Computed values

## splitting of Ni(CH2CHCH2)2* into Ni(CH2CHCH2)* and CH2CHCH2* on the NiAl(100) surface with aluminum as the outermost layer
rev-vdW-DF2 results
Ni-C separation at the saddle point for the dissociating bond: 2.76 Å
rigid-slab imaginary frequency at the first-order saddle point, given as a positive number: 116 cm⁻¹
net Bader charge of the adsorbate at the transition state: -3.44 e
ΔE_ZPE‡ for the forward reaction: -0.01 eV

## fragmentation of surface-bound Ni(cyclo[CCHCHCHCH])(NO) into Ni(NO) and cyclo[CCHCHCHCH] adsorbates on aluminum-terminated Ni2Al3(10-11)
rev-vdW-DF2 results
remark: the surface itself rearranges; a lower path, on which other bonds change too, may exist; DFT didn't follow the whole path
Ni-C separation at the saddle point for the dissociating bond: 2.83 Å
rigid-slab imaginary frequency at the first-order saddle point, given as a positive number: 89 cm⁻¹
net Bader charge of the adsorbate at the transition state: -3.93 e
ΔE_ZPE‡ for the forward reaction: -0.05 eV